Calculated properties

cubic Ba4 Ce1 O12 V3 [Im-3m] by r2SCAN+U -> formation energy -2.99 eV/atom